Computed values

compound; symmetry; system; functional; remark; log₁₀ c_eq (dissolved H atoms per host atom, T = 100 °C); log₁₀ c_eq (dissolved H atoms per host atom, T = 400 °C); log₁₀ c_eq (dissolved H atoms per host atom, T = 800 °C)
molybdenum monocarbide (MoC); P-6m2; H_i, under 1 bar of H2, if no compound forms; r2SCAN+rVV10 on rescaled r2SCAN geometries; not checked against measurements; -12.0; -8.3; -6.6
gold (Au); Fm-3m; H_i, under 1 bar of H2, if no compound forms; RPBE on rescaled r2SCAN geometries; -; -16.2; -10.1; -7.1
tantalum nitride (TaN); P-62m; H_i, under 1 bar of H2, if no compound forms; r2SCAN+rVV10 on rescaled r2SCAN geometries; not checked against measurements; -15.9; -10.6; -8.1
niobium (Nb); Im-3m; H trapped at a vacancy, vacancies in equilibrium, under 1 bar of H2, if no compound forms; RPBE on rescaled r2SCAN geometries; not checked against measurements; -30.3; -17.8; -12.0
W2C; P-31m; interstitial H, under 1 bar of H2, if no compound forms; PBEsol on rescaled r2SCAN geometries; not checked against measurements; -7.7; -5.7; -4.7
tungsten mononitride (WN); Pm-3m; H_i, under 1 bar of H2, if no compound forms; RPBE on rescaled r2SCAN geometries; not checked against measurements; -7.0; -5.7; -5.0
zirconium (Zr); P63/mmc; H_i, under 1 bar of H2, if no compound forms; RPBE on rescaled r2SCAN geometries; beyond the dilute limit, so only a formal value; 0.9; -0.9; -1.6
aluminum (Al); Fm-3m; H_i, under 1 bar of H2, if no compound forms; PBEsol on rescaled r2SCAN geometries; -; -12.0; -7.9; -6.0
TiC; Fm-3m; interstitial H, under 1 bar of H2, if no compound forms; PBEsol on rescaled r2SCAN geometries; not checked against measurements; -15.6; -10.0; -7.5
dinickel silicide (Ni2Si); Pnma; H_i, under 1 bar of H2, if no compound forms; RPBE on rescaled r2SCAN geometries; not checked against measurements; -17.8; -11.4; -8.4
rhodium aluminide (RhAl); Pm-3m; H_i, under 1 bar of H2, if no compound forms; r2SCAN+rVV10 on rescaled r2SCAN geometries; not checked against measurements; -21.8; -13.3; -9.4
WC; P-6m2; interstitial H, under 1 bar of H2, if no compound forms; r2SCAN; not checked against measurements; -13.1; -8.9; -7.0
Ni2Al3; P-3m1; H_i, under 1 bar of H2, if no compound forms; r2SCAN+rVV10 on rescaled r2SCAN geometries; not checked against measurements; -8.0; -5.9; -4.9
Rh; Fm-3m; interstitial H, under 1 bar of H2, if no compound forms; PBEsol on rescaled r2SCAN geometries; -; -3.5; -3.4; -3.2
vanadium (V); Im-3m; H trapped at a vacancy, vacancies in equilibrium, under 1 bar of H2, if no compound forms; PBEsol on rescaled r2SCAN geometries; "not checked against measurements; run without spin, though r2SCAN would give the crystal moments"; -25.5; -15.3; -10.6
tungsten (W); Pm-3n; H trapped at a vacancy, the lowest of the inequivalent W sites, vacancies in equilibrium, under 1 bar of H2, if no compound forms; RPBE on rescaled r2SCAN geometries; not checked against measurements; -47.1; -27.3; -18.1
cobalt (Co); Fm-3m; H_i, ferromagnetic, under 1 bar of H2, if no compound forms; r2SCAN on rescaled RPBE geometries; this functional tends to overestimate metals' moments; -8.3; -6.1; -5.0
Ti2AlN; P63/mmc; H_i, under 1 bar of H2, if no compound forms; r2SCAN; not checked against measurements; -4.2; -3.9; -3.7